Crystal & Space group & Functional & Enthalpy of formation [eV per atom] \\
\hline
WPt2Ni & Pmmm & DFT-HSE06 & -0.22 \\